Calculated properties

We ran GGA-PBEsol on barium thiosilicate [Ama2] and found that its polycrystalline shear wave velocity is 2.017 km/s and its Debye characteristic temperature from elastic data is 222.7 K. When Lu₂S₂Se [Immm] is calculated with GGA-PBEsol, the polycrystalline shear wave velocity is 2.195 km/s and the Debye characteristic temperature from elastic data is 249.0 K. When V₃Si₅Ge [C2] is calculated with MACE-MPA-0 (machine-learned potential), the polycrystalline shear wave velocity is 5.175 km/s and the Debye characteristic temperature from elastic data is 726.7 K. We ran GGA-PBEsol on Be₂SbN₃ [Cmc2₁] and found that its polycrystalline shear wave velocity is 4.737 km/s and its Debye characteristic temperature from elastic data is 733.2 K. We ran GGA-PBEsol on GaBNP [Pmc21] and found that its polycrystalline shear wave velocity is 4.820 km/s and its Debye characteristic temperature from elastic data is 701.0 K. We ran GGA-PBEsol on intermetallic Ti₃Al₂ [R3̄m] and found that its polycrystalline shear wave velocity is 3.470 km/s and its Debye characteristic temperature from elastic data is 458.2 K. We ran GGA-PBEsol on ordered ZnAl₀.₇₅Ga₀.₂₅AsO [P1] and found that its polycrystalline shear wave velocity is 2.673 km/s and its Debye characteristic temperature from elastic data is 351.6 K. We ran GGA-PBEsol on Ag₂ZnSiS₂Se₂ [Fmm2] and found that its polycrystalline shear wave velocity is 1.996 km/s and its Debye characteristic temperature from elastic data is 239.7 K. When intermetallic LaY₂Au₂Zn [I4mm] is calculated with MACE-MPA-0 (machine-learned potential), the polycrystalline shear wave velocity is 1.522 km/s and the Debye characteristic temperature from elastic data is 175.3 K. When LuInC3N6 [R3c] is calculated with CAM-B3LYP, the polycrystalline shear wave velocity is 2.701 km/s and the Debye characteristic temperature from elastic data is 367.7 K. We ran GGA-PBEsol on intermetallic Fe₅Pb [P3̄m1] and found that its polycrystalline shear wave velocity is 2.366 km/s and its Debye characteristic temperature from elastic data is 335.9 K. We ran r²SCAN on intermetallic Gd₅In [P4/mmm] (remark: doubtful: it relaxed to a cell whose proportions differ from the given one's by over 8%) and found that its polycrystalline shear wave velocity is 1.808 km/s and its Debye characteristic temperature from elastic data is 187.7 K. When SrPbSe2 [P4/mmm] is calculated with GGA-PBEsol, the polycrystalline shear wave velocity is 2.050 km/s and the Debye characteristic temperature from elastic data is 221.0 K. When intermetallic Co₄AgRuAl₄ [P2/m] is calculated with SevenNet-0 (machine-learned potential), the polycrystalline shear wave velocity is 2.302 km/s and the Debye characteristic temperature from elastic data is 324.7 K. We ran HSE12 on ordered KBeAs₀.₂₅P₀.₇₅ [Imm2] and found that its polycrystalline shear wave velocity is 3.946 km/s and its Debye characteristic temperature from elastic data is 468.4 K. When ordered In₀.₂₅Al₀.₇₅As₀.₂₅Sb₀.₇₅ [R3m] is calculated with HSE, the polycrystalline shear wave velocity is 2.626 km/s and the Debye characteristic temperature from elastic data is 282.9 K.